Computed values

r2SCAN on r2SCAN+rVV10 geometries predicts that an La_Hf–V_O pair at the 180° domain wall lying in the (010) plane of the polar o-phase (Pca2₁) of Hf0.5Zr0.5O2 (in-register polar layers with reversed tetragonal pattern (local Pbca), cation planes alternating along c, charge state +1, defect at fractional (0, 0, 0) and (0.25, -0.25, 0.25) of the nonpolar parent, 3-coordinate O site, one defect per 53 Å² of wall) (remark: not checked against measurements; the defect's form is only metastable; a lower form, in which an atom hops or much of the host moves, isn't counted; uncorrected for its images' field, which can attract the wall) has a defect–domain-wall binding energy (positive = attractive) of 0.069 eV. transition-state theory on RPBE//r2SCAN+rVV10 gives the reaction O-SnMe3* + H2O → O-SnMe2(OH)* + CH4 (co-reactant's ligand exchange; following O-H* + SnMe4 → O-SnMe3* + CH4; the grafted Sn is bonded to one O of the surface) on hydroxylated β-Ga2O3(010), with 5.8 terminal OH and 5.8 bridging OH per nm² (1.37 nm² cell) (remark: r2SCAN+rVV10 missed its lab check on barriers) a log10 of the number of barrier crossings per second per free site from the gas at 1 Torr, 100 °C of -14.8, a log10 of the number of barrier crossings per second per free site from the gas at 1 Torr, 200 °C of -11.5, a log10 of the number of barrier crossings per second per free site from the gas at 1 Torr, 300 °C of -9.4 and a log10 of the number of barrier crossings per second per free site from the gas at 1 Torr, 400 °C of -7.9.